1. AlRu2Ta (#123), +0.75% strain applied along the [100] axis: PET-OMAD-S (machine-learned potential) strain energy 0.759 meV per atom, uniaxial stress (tension positive) 2.303 GPa
2. wurtzite silicon carbide, (0001) in-plane biaxial strain of +0.5%: GFN1-xTB (tight binding) strain energy 0.859 meV per atom, mean in-plane stress (negative in compression) 2.406 GPa
3. Sn2InCuP4 (#82), +1.2% strain applied along the [001] axis: GGA-PBEsol strain energy 0.681 meV per atom, uniaxial stress (tension positive) 0.850 GPa
4. C15 Al2Sc, -1.5% strain applied along the [111] axis: PET-OMAD-S (machine-learned potential) strain energy 1.833 meV per atom, uniaxial stress (tension positive) -2.237 GPa
5. Ti2NbHfO8 (#8), (001) in-plane biaxial strain of +1.5%: SevenNet-l3i5 (machine-learned potential) strain energy 5.013 meV per atom, mean in-plane stress (negative in compression) 3.889 GPa
6. ZnCdMgO3 (#156), (11-20) in-plane biaxial strain of -2%: GGA-PBEsol strain energy 7.860 meV per atom, mean in-plane stress (negative in compression) -5.821 GPa
7. In7ScN8 (#12), -3% [001] uniaxial strain, lateral dimensions fixed: GGA-PBE strain energy 11.99 meV per atom, uniaxial stress (tension positive) -9.954 GPa
8. VTi2Zr2N5 (#166), (0001) in-plane biaxial strain of +0.8%: SevenNet-0 (machine-learned potential) strain energy 1.205 meV per atom, mean in-plane stress (negative in compression) 2.257 GPa